Calculated properties

Al2O3 on Ga-terminated GaSb(001), O atom (bonded to 2 Al at 1.73 to 1.80 Å and 1 Ga at 2.15 Å; 0.3 Å into the amorphous Al2O3 from the interface) in a stack by HSE06 ΔSCF (remark: atoms' shifts narrowly missed their lab check; one small model of the interface) → O 1s CLS vs. mean BE inside a-Al₂O₃ -0.86 eV
amorphous phase of In-Ga-Zn-O with 2:3:1 cation stoichiometry, O atom (bonded to 2 Ga; 1.59 Å from the defect) at interstitial H (charge +1; as a hydroxyl; nearest metals Ga at 2.5 Å, In at 2.6 Å, Zn at 2.7 Å, In at 2.8 Å and Ga at 2.8 Å) by DFT-r2SCAN (remark: such values missed their lab check; a learned potential made the glass) → ¹⁷O QCC (C_Q) 3.81 MHz, quadrupolar asymmetry parameter η_Q 0.74
polar Pca2₁ HfO₂ containing Y on 12.5% of cation sites together with compensating O-site vacancies on 3.12% of O sites, (111) layer under equibiaxial strain of -2%, one Hf₂₈Y₄O₆₂ special quasi-random cell, domain-wall-free switching through Pbcm with oxygen displaced across the cation layers by r2SCAN+rVV10 (remark: this method missed its lab check; real films switch at far lower fields) → intrinsic coercive field for forward switching, from the steepest slope of the energy path 21.0 MV/cm, intrinsic E_c from the steepest slope of the path (backward) 27.6 MV/cm
c-Si, Sn_Si-Au_Si pair, N↑ − N↓ equivalent to 1 μB at q = 0 and 0 μB at q = -1 by HISS (remark: such values missed their lab check) → vertical emission energy for radiative capture of an electron by the defect in charge state 0 0.34 eV, vertical photoionisation energy for electron release from charge state -1 0.65 eV, vertical PL energy, valence band hole captured by the defect at q = -1 0.77 eV, vertical hole photoionization energy of the defect in charge state 0 1.08 eV
crystalline InGaZnO₄ (R3m) containing 4.9×10²⁰ cm⁻³ of substitutional Hf on 4% of the Zn positions, layered Ga/Zn ordering, periodically repeated neutral impurities, r2SCAN lattice of the pure host crystal, spin-orbit coupling not included by TASK on r2SCAN geometries (remark: the same calculation in HSE06 missed its lab check) → theoretical energy gap change due to doping, between the band edges of host character -0.034 eV
beta-Ga₂O₃ (C2/m), Ni_Ga center, q = +1 defects on Ga(oct) sites at 1E20/cm³, excl. free-carrier scattering by r2SCAN + T-matrix and Boltzmann transport (remark: this method missed its lab check on dopants that give free carriers; the defect's scattering is probably a little low; the change in the bonds probably reaches beyond the atoms calculated) → average phonon-defect scattering rate at 1.5 THz 0.66 ns⁻¹, average phonon-defect scattering rate at 2 THz 2.5 ns⁻¹, average phonon-defect scattering rate at 3 THz 9.6 ns⁻¹, average phonon-defect scattering rate at 4 THz 34 ns⁻¹, average phonon-defect scattering rate at 6 THz 62 ns⁻¹
the gas-phase oxidative addition RhCl(PF3) + H2S → RhH(SH)Cl(PF3) by ωB97M-V//ωB97X-D3(BJ) (remark: this method missed its lab check on activation energies) → enthalpy of activation at 298 K (triplet pathway, from separated reactants) 20.3 kJ/mol
P on Si's site with added H near the interface of HfO2 on Si(001), 3.1 Å into the Si from interface 1, the upper (001) face of Si against HfO2 by DFT-HSE06 (remark: one site in one model; its depth differs with its charge; not checked against measurements) → binding energy (positive = bound) relative to interstitial H located 7.9 Å into the Si, with the Fermi level at the Si valence band maximum 1.87 eV, binding energy with respect to the hydrogen interstitial 7.9 Å deep in the silicon (positive when bound) for a Fermi level in the middle of the silicon band gap 1.87 eV, hydrogen binding energy relative to its interstitial position 7.9 Å into the silicon (Fermi energy at the conduction-band minimum of Si, positive if favourable) 1.23 eV